DFT results

At the PBEsol level, AlGa3Mg2O8 [R3m] (-1.5% biaxial strain in the (0001) plane) (remark: without LO-TO splitting) shows a highest optical phonon frequency at Γ of 732 cm^-1. At the TPSS level, YNaSSe [R3m] shows an electron effective mass m* of 0.53 m₀. According to LDA, Ga2InAgBa [Imm2] has a density of states within about 0.2 eV of the Fermi energy of 0.393 states/eV per atom. At the PBEsol+SOC level, GaMn2Ta [P4/mmm] shows a net magnetic moment μ of 0.60 μB/atom. According to r2SCAN, BaAuNaSe2 [P2/c] has a mean nearest-neighbour distance of Se of 2.428 Å. According to B3LYP, AlGa3P2Sb2 [Cmm2] has a minimum optical phonon frequency ω_min at the Γ point (imaginary modes negative) of 76.67 cm^-1. At the WC level, Zn3S2Te [I-4m2] (+3.6% biaxial strain in the (001) plane) shows a calculated smallest direct gap of 1.056 eV. At the PBEsol level, Cd4MgTe5 [R3m] (remark: doubtful) shows an average ε∞ of 8.139 and a directionally averaged long-wavelength refractive index of 2.853. According to LAK, MnTiSb [P4/nmm] has a density of states within about 0.2 eV of the Fermi energy of 0.402 states/eV per atom. At the TM level, NbW2Ta2 [I4mm] shows an E_f of -0.07 eV atom⁻¹. According to r2SCAN, AlB4N5 [I-4m2] has a volume of 6.7 Å³ per atom. At the DD-PBE0 level, BiCuRb2 [Cmcm] shows a calculated band gap of 1.30 eV. At the r2SCAN level, SnSi5 [Cmc2_1] (remark: without LO-TO splitting) shows a highest optical phonon frequency at Γ of 508 cm^-1. According to PBEsol, BeLiNaS2 [Ima2] has an average ε∞ of 4.372 and a directionally averaged long-wavelength refractive index of 2.091. At the r2SCAN level, Ga2CrO4 [P-3m1] shows a net magnetic moment μ of 0.50 μB/atom. According to rVV10, Sn3S4Se2 [C2/m] (-4.5% uniaxial strain along [010], other dimensions held) has a strain energy per atom of 18.64 meV atom⁻¹ and a uniaxial stress σ (positive in tension) of -5.651 GPa.